Within r2SCAN meta-GGA, Ru on Al's site in alpha-Al2O3 (space group R-3c) (charge -1) is found to have a separation between the ruthenium atom and each of its 6 nearest oxygen atoms of 2.07 Å and a Ru–O bond-stretching stiffness for each of the 6 O atoms closest to Ru of 11.7 eV/Å².